Q: What does HSE06 give for Mg2ZnTe3O12 (space group P2/c)?
A: The formation energy is -1.45 eV/atom.

Task: estimate the r²SCAN+rVV10 result for CuC2N3 (space group Cmcm).
Answer: formation energy 0.32 eV/atom